Compound & Case & Functional & Remark & ΔRA relative to the clean boundary [fΩ m²] & Area-normalized resistance [fΩ m²] & Mean reflection coefficient for electrons [%] & Landauer G/A [×10¹⁵ S/m²] \\
\hline
Σ3 (112)[1$\bar{1}$0] symmetric tilt grain boundary of CsCl-structured NiAl with substitutional Cl on Al sites & solute coverage 4.98 atoms/nm² & PBEsol + Landauer transport & the same calculation in r2SCAN missed its lab check on pure metals' clean boundaries; the solute changed the boundary's structure; may not be converged & 0.854 & 1.13 & 54.4 & 0.4792 \\
Zn-decorated Σ9 (221)[1-10] symmetric tilt grain boundary in fcc Cu & substitutional (Cu replaced), solute loading 5.21 atoms per nm² & LAK + Landauer transport & the same calculation in r2SCAN missed its lab check on pure metals' clean boundaries; may not be converged & 0.022 & 0.276 & 23.9 & 0.8657 \\